formula; symmetry; functional; result
Rb3AuSn4; Pmmn; r2SCAN meta-GGA; "splitting between the top two valence bands at the VBM 0.00 eV; n-type Fermi surface complexity factor Nv*K* 2.3"
CsCrSnSe4; Pm; r²SCAN+rVV10; "splitting between the top two valence bands at the VBM 0.08 eV; smallest splitting between the lowest and next conduction bands near the conduction band minimum 1.10 eV; smallest energy separation to the next band among states near the valence band maximum 0.00 eV"